Calculated properties

antipolar orthorhombic Pbca HfO2 with a cerium cation fraction of 12.5% (clamped to the polar phase's (111) plane at -2% biaxial strain, in its own lowest orientation, one quasi-random Hf28Ce4O64 cell) was studied in r2SCAN+rVV10, where its effective coordination number of Ce equals 6.8, its d_mean(Ce), bond length equals 2.253 Å, its effective coordination number of Hf equals 6.8, its d_mean(Hf), bond length equals 2.126 Å, its effective coordination number of O equals 3.4 and its d_mean(O), bond length equals 2.136 Å.